## AsGe (C2/m), P at the Ge position
the study of a defect in HSE06 (with r2SCAN+rVV10's lattice and size correction) results
HSE06 depth of the P donor level below the CBM: 0.21 eV
HSE06 defect acceptor level above the VBM: 1.46 eV
HSE06 depth of the defect's deepest level from the nearer band edge: 0.21 eV